Simulation summary

TiN(111)/orthorhombic Hf0.5Zr0.5O2/TiN(111) stack with 5.6 additional O atoms per nm², Hf atom (bonded to 6 O at 2.05 to 2.37 Å and 1 N at 2.09 Å; bonded to the added N; 2.8 Å into the orthorhombic Hf0.5Zr0.5O2 from the electrode's outer plane that the polarization points towards) at interstitial N (1.5 Å outside the electrode's outer plane that the polarization points towards) in a stack | r²SCAN ΔSCF (remark: atoms' shifts narrowly missed their lab check; one small model of the interface; the oxide has a head-to-head domain wall; includes a wider rearrangement of the stack; a final state screened by an electron from the metal, up to 1 eV under the poorly screened one; the oxide's binding energies are probably too high) | Hf 4f BE shift vs. HfF4(g) (solid from EF, gas from E_vac) -8.59 eV
TaN(001)/a-HfO2/TaN(001) (+4.8 O/nm²), Hf atom (bonded to 5 O at 2.03 to 2.29 Å and 1 N at 2.14 Å; bonded to the added N; 3.0 Å into the amorphous HfO2 from the electrode's outer plane) at N on O's site (2.1 Å into the amorphous HfO2 from the electrode's outer plane) in a stack | PBEsol ΔSCF on r²SCAN geometries (remark: atoms' shifts narrowly missed their lab check; one small model of the interface; the stack has a lower, rebuilt form; includes a wider rearrangement of the stack; the oxide's binding energies are probably too high) | Hf 4f BE shift vs. HfF4(g) (solid from EF, gas from E_vac) -8.69 eV